Calculated properties

We ran PBE on TeMoO$_6$ [No. 25] and found that its volume is 14.1 Å³/atom.